RbAuS in Cmcm, orthorhombic
functional: rev-vdW-DF2
net spin moment: 0.00 Bohr magnetons per atom

Sc5As3P in Cmcm
functional: DFT-r2SCAN
net spin moment: 0.00 Bohr magnetons per atom

CaCuOF in P4/nmm, tetragonal
functional: DFT-r2SCAN
net spin moment: 0.00 Bohr magnetons per atom

Cu₂Ni₃SnS₆ in P1, triclinic
functional: DFT-r2SCAN
net spin moment: 0.00 Bohr magnetons per atom

Na₂EuHg₂ in P3̄m1, trigonal
functional: DFT-PBE
net spin moment: 0.00 Bohr magnetons per atom

LiOH·H₂O in Cmc2₁, orthorhombic
functional: r2SCAN+D4
net spin moment: 0.00 Bohr magnetons per atom

TiFeBe₄ in P3̄m1, trigonal
functional: DFT-r2SCAN
net spin moment: 0.14 Bohr magnetons per atom

Eu₂VBr₆ in R3̄, rhombohedral
functional: DFT-PBE
net spin moment: 1.89 Bohr magnetons per atom

K2NaAlBi2 in Ibam
functional: r2SCAN+rVV10
net spin moment: 0.00 Bohr magnetons per atom

Cs₃NiO₂(O₂)₂ in P1̄, triclinic
functional: DFT-r2SCAN
net spin moment: 0.30 Bohr magnetons per atom

LiHfPS in P4/nmm
functional: r2SCAN+rVV10
net spin moment: 0.00 Bohr magnetons per atom

Mg₅Mn₂O₈ in Immm, orthorhombic
functional: r2SCAN+U
net spin moment: 0.00 Bohr magnetons per atom

Rb₂Sb₃ in Fmmm, orthorhombic
functional: r2SCAN+rVV10
net spin moment: 0.00 Bohr magnetons per atom

Rb3As2I9 in P-3m1
functional: r2SCAN+rVV10
net spin moment: 0.00 Bohr magnetons per atom

PtAu₂I₄ in I4/m, tetragonal
functional: r2SCAN+D4
net spin moment: 0.00 Bohr magnetons per atom

LiYbAs in Pnma
functional: DFT-r2SCAN
net spin moment: 0.00 Bohr magnetons per atom

Y₃TiBi₅ in P6₃/mcm, hexagonal
functional: DFT-r2SCAN
net spin moment: 0.00 Bohr magnetons per atom

cadmium selenite in Pnma, orthorhombic
functional: r2SCANh
net spin moment: 0.00 Bohr magnetons per atom

lead scandium antimonate in R3, rhombohedral
functional: r2SCAN+rVV10
net spin moment: 0.00 Bohr magnetons per atom

Li₃Cr₂TcO₆ in C2/m, monoclinic
functional: r2SCAN+rVV10
net spin moment: 0.00 Bohr magnetons per atom

Cs₂FeCrS₄ in C2/m, monoclinic
functional: r2SCAN+rVV10
net spin moment: 0.00 Bohr magnetons per atom

Cs4Rb3Fe2F11 in I4/mmm
functional: r2SCAN+U
remark: the magnetic order is undecided
net spin moment: 0.00 Bohr magnetons per atom

K₄CrSe₂Cl₃ in R3̄m, rhombohedral
functional: r2SCAN+rVV10
remark: the magnetic order is undecided
net spin moment: 0.30 Bohr magnetons per atom

ordered Rb₃I₁.₅Cl₀.₅ in R3̄c, rhombohedral
functional: r2SCAN+rVV10
net spin moment: 0.00 Bohr magnetons per atom

Cs₂In₂Br₅Cl in I4mm, tetragonal
functional: r2SCAN+rVV10
net spin moment: 0.00 Bohr magnetons per atom

RbLuW₂O₈ in P3̄m1, trigonal
functional: DFT-HSE06
net spin moment: 0.00 Bohr magnetons per atom

Nd₂FeO₅ in C2, monoclinic
functional: r2SCAN+U
remark: 4f moments left out
net spin moment: 0.00 Bohr magnetons per atom

CeNb₂O₆ in Pnma, orthorhombic
functional: r2SCAN+U
remark: the magnetic order is undecided
net spin moment: 0.16 Bohr magnetons per atom

GeAs2 in Pbam
functional: r2SCAN+rVV10
net spin moment: 0.00 Bohr magnetons per atom

PdICl in P2₁/c, monoclinic
functional: rev-vdW-DF2
net spin moment: 0.00 Bohr magnetons per atom

LiGaO2 in I-42d
functional: DFT-r2SCAN
net spin moment: 0.00 Bohr magnetons per atom

NaMgF3 in Cmcm
functional: r2SCAN+rVV10
net spin moment: 0.00 Bohr magnetons per atom